DFT results

[r2SCAN meta-GGA] amorphous-phase Ga2O3, Ga atom (bonded to 4 O; 3.94 Å from the defect) at an O vacancy (charge 0; the missing O was bonded to 3 Ga; nearest metals Ga at 1.6 Å, Ga at 1.6 Å, Ga at 2.7 Å, Ga at 3.1 Å and Ga at 3.6 Å) (remark: not checked against measurements; a learned potential made the glass; with the core hole its sign may differ): Ga 1s XPS binding energy shift (initial-state approximation) referenced to the mean of all Ga sites in the defect-free film = -0.01 eV, defect-induced initial-state shift in the Ga 1s binding energy of the same atom = -0.31 eV
[r2SCAN meta-GGA] amorphous Ga-Zn mixed oxide with a molar Ga-to-Zn ratio of 2:1, Ga atom (with a share of the trapped electrons; neighbours O at 1.90, 1.98, 2.03 and 2.18 Å; nearest metal Ga at 2.53 Å; 1.55 Å from the defect) at an O vacancy with one H 2.6 Å away (charge -1; as H on metal; the missing O was bonded to 3 Ga; the metals nearest to the vacant site are Ga at 1.4 Å, Ga at 1.6 Å, Ga at 2.2 Å, Ga at 3.4 Å and Zn at 3.4 Å) (remark: not checked against measurements; a learned potential made the glass; metals trap two of the electrons; without the cell's charged background, about 0.2 eV higher per unit of positive charge; with the core hole its sign may differ): Ga 1s XPS binding energy shift (initial-state approximation) referenced to the mean of all Ga sites in the defect-free film = 0.01 eV, defect-induced initial-state shift in the Ga 1s binding energy of the same atom = 0.04 eV